{"formula": "Al/InGaAs2(110) metal-semiconductor junction", "xc": "r²SCAN", "specific interface energy γi [J m-2]": 0.42}
{"formula": "Pt7Cu/4H-SiC(0001) metal-semiconductor junction", "xc": "r²SCAN", "specific interface energy γi [J m-2]": -0.79}
{"formula": "TaGe2/AlGaN2(10-10) metal-semiconductor junction", "xc": "r²SCAN", "specific interface energy γi [J m-2]": 1.33}
{"formula": "MgGa2/In2AsP(110) metal-semiconductor junction", "xc": "r²SCAN", "specific interface energy γi [J m-2]": 0.37}